transition-state theory on ωB97M-V//r2SCAN+rVV10 predicts that the reaction O-[C6H15Si]* + Hf(NMe2)4 → O-Hf(NMe2)3* + [C6H15Si]NMe2 (Hf(NMe2)4 = tetrakis(dimethylamido)hafnium) at a full inhibitor layer of butyl(dimethylamino)dimethylsilane (bound by SiMe2(nBu)(NMe2) + H* → SiC6H15* + C2H7N; 2.1 per nm²) on amorphous SiO<sub>2</sub> with 4.1 OH per 100 Å² of surface (1.45 nm² cell, gas at 10 Pa) (remark: not checked against measurements; from a constrained structure, not a true saddle; one patch of a glass that a learned potential made; the separated products may be too high; the slab has a lower form; the true top may be higher; with estimated vibrations) has a log10 of the net rate per site in s⁻¹, ignoring competing reactions (150 °C) of -15.1, a log10 of the net rate per site in s⁻¹, ignoring competing reactions (250 °C) of -13.2 and a log10 of the net rate per site in s⁻¹, ignoring competing reactions (350 °C) of -11.9.
transition-state theory on optB88-vdW//r2SCAN+rVV10 gives the reaction Ti(NMe2)4 → Ti(NMe2)3* + NMe2* (Ti(NMe2)4 = tetrakis(dimethylamido)titanium) at a full inhibitor layer of acetic acid (bound by AcOH → C2H3O2* + ½ H2; 7.6 per nm²) on pristine Ru(0001) (1.57 nm² cell, gas at 10 Pa) (remark: not checked against measurements; from a constrained structure, not a true saddle; its electronic state is in doubt; the final products' energy is unknown; the inhibitors move aside, over an unknown barrier; with estimated vibrations) a log10 of the net rate per site in s⁻¹, ignoring competing reactions (150 °C) of -75.2, a log10 of the net rate per site in s⁻¹, ignoring competing reactions (250 °C) of -62.1 and a log10 of the net rate per site in s⁻¹, ignoring competing reactions (350 °C) of -53.2.
transition-state theory on optB88-vdW//r2SCAN+rVV10 gives the reaction [C4H9S]* + Hf(NMe2)4 → NMe2* + [C4H9S]Hf(NMe2)3 (Hf(NMe2)4 = tetrakis(dimethylamido)hafnium) at a full inhibitor layer of butanethiol (bound by BuSH + OH* → C4H9S* + H2O; 3.3 per nm²), less one molecule per cell, on amorphous HfO2 with 6.7 OH per nm² (1.19 nm² cell, gas at 10 Pa) (remark: not checked against measurements; from a constrained structure, not a true saddle; in the adsorbed product the ligand only bridges to the surface; one patch of a glass that a learned potential made; other bonds change too; the products lie above the transition state; the top may be a constrained point on the way into the layer; with estimated vibrations) a log10 of the net rate per site in s⁻¹, ignoring competing reactions (150 °C) of -1.5, a log10 of the net rate per site in s⁻¹, ignoring competing reactions (250 °C) of -0.6 and a log10 of the net rate per site in s⁻¹, ignoring competing reactions (350 °C) of -0.2.
transition-state theory on HSE06-D3(BJ)//r2SCAN+rVV10 gives the reaction [C5H7O2]* + RuCp2 → C5H5* + [C5H7O2]Ru(C5H5) (RuCp2 = bis(cyclopentadienyl)ruthenium) at a full inhibitor layer of acetylacetone (enol) (bound by Hacac + NH2* → C5H7O2* + NH3; 3.4 per nm²) on a-Si<sub>3</sub>N<sub>4</sub> with 4.3 NH<sub>2</sub>/nm² and 4.3 NH/nm² (1.16 nm² cell, gas at 10 Pa) (remark: not checked against measurements; from a constrained structure, not a true saddle; its edge-sharing tetrahedra may be unusually reactive; one patch of a glass that a learned potential made; the final products' energy is unknown; the slab has a lower form; with estimated vibrations) a log10 of the net rate per site in s⁻¹, ignoring competing reactions (150 °C) of -82.7, a log10 of the net rate per site in s⁻¹, ignoring competing reactions (250 °C) of -67.0 and a log10 of the net rate per site in s⁻¹, ignoring competing reactions (350 °C) of -56.3.
transition-state theory on ωB97M-V//r2SCAN+rVV10 predicts that the reaction O-H* + SiMe2(C2H4CF3)(NMe2) → O-SiMe2(C2H4CF3)* + HNMe2 (SiMe2(C2H4CF3)(NMe2) = (dimethylamino)dimethyl(3,3,3-trifluoropropyl)silane) on amorphous Al<sub>2</sub>O<sub>3</sub> with 7.2 OH per 100 Å² of surface (1.11 nm² cell, gas at 10 Pa) (remark: r2SCAN+rVV10 missed its lab check on sticking probabilities; a higher saddle may lie on the way; one patch of a glass that a learned potential made; the saddle covers only part of the step; the slab has a lower form) has a log10 of the net rate per site in s⁻¹, ignoring competing reactions (150 °C) of 0.7, a log10 of the net rate per site in s⁻¹, ignoring competing reactions (250 °C) of -0.1, a log10 of the net rate per site in s⁻¹, ignoring competing reactions (350 °C) of -0.9 and a log10 of the net rate per site in s⁻¹, ignoring competing reactions (450 °C) of -1.6.
transition-state theory on optB88-vdW//r2SCAN+rVV10 predicts that the reaction HfCp(NMe2)3 → Hf(C5H5)(NMe2)2* + NMe2* (HfCp(NMe2)3 = (cyclopentadienyl)tris(dimethylamido)hafnium) at a full inhibitor layer of pyridine (bound by pyridine → C5H4N* + ½ H2; 4.7 per nm²), less one molecule per cell, on pristine W(110) (1.48 nm² cell, gas at 10 Pa) (remark: not checked against measurements; a structure isn't fully relaxed; from a constrained structure, not a true saddle; the final products' energy is unknown; the inhibitors move aside, over an unknown barrier; with estimated vibrations) has a log10 of the net rate per site in s⁻¹, ignoring competing reactions (150 °C) of -34.6, a log10 of the net rate per site in s⁻¹, ignoring competing reactions (250 °C) of -29.3 and a log10 of the net rate per site in s⁻¹, ignoring competing reactions (350 °C) of -25.7.